First-principles data

At the DFT-PBEsol level, PdV₅ (P4/mmm, #123) shows a formation energy of -0.1 eV per atom.

According to HSE03, a sheet of MnSeTe has a computed band gap of 0.0 eV.

According to DFT-PBEsol, WMoN₄ (P6̄m2, #187) (1:1 superlattice) has a volume of 9 Å³ per atom.

At the DFT-PBEsol level, Pd₄Nb (I4/m, #87) shows a formation energy of -0.4 eV per atom.

At the DFT-PBEsol level, Bi₂Ag₂Sr₂Se₃S₃ (P1̄, #2) (2:2 superlattice) shows a mean electron effective mass of 0.29 electron masses.

At the MEAM (force field) level, CrFeNi8 (P4/n) (2 + 2 superlattice) shows a bulk modulus of 184 GPa.

According to DFT-r2SCAN, GaAlSe₃ (Pmm2, #25) (1:1 superlattice) has a hole mass (harmonic mean over directions) of 0.832 m_e.

At the PBE0 level, GaInRb₂As₂H₂ (P3m1, #156) (1:1 superlattice) shows a computed band gap of 1.7 eV.